Simulation summary

Compound; Space group; Case; Method; Total spin magnetic moment of the cell [Bohr magnetons]; Maximum spin magnetic moment on a single atom [Bohr magnetons]
SbI3Cl8; P-1; Se substituting for I (next to 2 I), 16.7% Se; rev-vdW-DF2; 0.999; 0.171